Within r²SCAN+rVV10, tetragonal KRuAs in P4/nmm is found to have a mass density of 4.23 g cm⁻³, an energy above the convex hull of competing phases of 6 meV per atom, a cohesive energy of 4.00 eV atom⁻¹ and a density of states at the Fermi energy of 0.40 per eV per atom.

Within r2SCAN, trigonal Si<sub>2</sub>S<sub>3</sub> in P-31m is found to have a mass density of 2.09 g cm⁻³, an energy above the convex hull of competing phases of 34 meV per atom and a cohesive energy of 4.29 eV atom⁻¹.

PtCuBi in F-43m was studied in r²SCAN+rVV10, where its mass density equals 12.74 g cm⁻³, its energy above the convex hull of competing phases equals 197 meV per atom, its cohesive energy equals 4.29 eV atom⁻¹ and its density of states at the Fermi energy equals 0.39 per eV per atom.

HfTiO4 in P2/c was studied in r2SCAN, where its mass density equals 7.67 g cm⁻³ and its cohesive energy equals 7.28 eV atom⁻¹. When HfTiO4 (Pbcn) is measured, the density is 7.21 g/cm³.